DFT results

r2SCAN run on VCr₃Na₃Se₈ (space group R3̄m, #166) finished: Bader partial charge averaged over Na sites = 0.86 e, Bader partial charge averaged over Cr sites = 1.28 e, Bader partial charge averaged over V sites = 1.48 e, Bader partial charge averaged over Se sites = -0.98 e